Simulation summary

Compound, System, Functional, Shortest Ta-N distance (center to ligand) [Å], Longest Ta-N distance (center to ligand) [Å], Smallest N-Ta-N angle [degrees], Largest N-Ta-N angle [degrees]
gaseous Ta(NtBu)(NEt2)2, name: (tert-butylimido)bis(diethylamido)tantalum, ωB97X-D3(BJ), 1.774, 2.004, 112, 127